Calculated properties

1. hexagonal antiperovskite NaBa₃N: PBEsol N(E) within ~0.2 eV of E_F 0.768 states/eV per atom
2. MnAgGe (I4/mmm): PBE N(E) within ~0.2 eV of E_F 0.381 states/eV per atom, spin polarization near the Fermi level -1.08 %, maximum local spin moment 3.266 Bohr magnetons
3. PbMnAs₂ (R3m), at 4 GPa: r2SCAN N(E) within ~0.2 eV of E_F 0.350 states/eV per atom, ⟨v_F⟩ 5.978 10⁵ m/s, spin polarization near the Fermi level 0.31 %, maximum local spin moment 3.797 Bohr magnetons
4. TaNb3CN3 (Pmm2), +1% uniaxial strain along [001]: PBEsol N(E) within ~0.2 eV of E_F 0.377 states/eV per atom, strain energy 1.520 meV per atom, σ_uniaxial (tensile > 0) 4.536 GPa
5. FeCoB₂ (Pmn2₁), -1.5% biaxial strain in the (010) plane: PBE N(E) within ~0.2 eV of E_F 0.569 states/eV per atom, spin polarization near the Fermi level -64.46 %, maximum local spin moment 1.272 Bohr magnetons, strain energy 4.675 meV per atom, avg. in-plane stress (+ = tension) -6.605 GPa
6. Pt₂PdNiSi₄ (Pm), -0.75% biaxial strain in the (001) plane: r2SCAN N(E) within ~0.2 eV of E_F 0.250 states/eV per atom
7. AuAg₄ (R-3m): PBEsol N(E) within ~0.2 eV of E_F 0.258 states/eV per atom
8. BaTiGe (P4/nmm): LDA N(E) within ~0.2 eV of E_F 1.434 states/eV per atom
9. TaSnS₂Se₂, two-dimensional (2D) nanosheet: rSCAN N(E) within ~0.2 eV of E_F 0.402 states/eV per atom
10. WTi₃Si₄ (Pm): LDA N(E) within ~0.2 eV of E_F 0.594 states/eV per atom
11. Fe₂Pt₃Ni₃ (P-4m2), -3% biaxial strain in the (001) plane: PBE N(E) within ~0.2 eV of E_F 0.809 states/eV per atom, spin polarization near the Fermi level -53.55 %, maximum local spin moment 3.103 Bohr magnetons
12. TiMoCoAl (F-43m): PBE N(E) within ~0.2 eV of E_F 1.083 states/eV per atom, ⟨v_F⟩ 2.428 10⁵ m/s, spin polarization near the Fermi level -10.86 %, maximum local spin moment 1.378 Bohr magnetons, intraband plasma frequency ω_p (isotropic average) 3.961 eV, ρ × λ (directional average) 9.551 10⁻¹⁶ Ω m²
13. hcp La (P6₃/mmc), +1.6% biaxial strain in the (0001) plane, other dimensions held: revPBE+D3(BJ) N(E) within ~0.2 eV of E_F 1.829 states/eV per atom, ⟨v_F⟩ 3.697 10⁵ m/s, strain energy 4.136 meV per atom, avg. in-plane stress (+ = tension) 0.959 GPa
14. TiW (P2₁/m): r2SCAN N(E) within ~0.2 eV of E_F 1.093 states/eV per atom, ⟨v_F⟩ 3.471 10⁵ m/s
15. CeAu₄Si₂ (Cmmm): PW91 (remark: doubtful) N(E) within ~0.2 eV of E_F 1.050 states/eV per atom
16. NiAuIn (P6₃/mmc): r2SCAN+rVV10 N(E) within ~0.2 eV of E_F 0.545 states/eV per atom